Formula  Case  Theory  Remark  Log10 of the rate of crossing the barrier in s⁻¹ (from the gas at 1 Torr, per free site, 150 °C)  Log10 of the rate of crossing the barrier in s⁻¹ (from the gas at 1 Torr, per free site, 250 °C)  Log10 of the rate of crossing the barrier in s⁻¹ (from the gas at 1 Torr, per free site, 350 °C)  Log10 of the rate constant of crossing the barrier in s⁻¹ (from the adsorbed state, 150 °C)  Log10 of the rate constant of crossing the barrier in s⁻¹ (from the adsorbed state, 250 °C)  Log10 of the rate constant of crossing the barrier in s⁻¹ (from the adsorbed state, 350 °C)
α-cristobalite SiO2(101) with 4.9 F per nm²  ligand transfer F* + HCOOH → HCOO* + HF, which hands HCOO to a top Si atom (originally bonded to 3 O and 1 F), 1.63 nm² cell  transition-state theory on ωB97M-V//r2SCAN+rVV10  r2SCAN+rVV10 missed its lab check on barriers; the products lie above the transition state  -4.9  -3.8  -3.1  1.3  3.1  4.4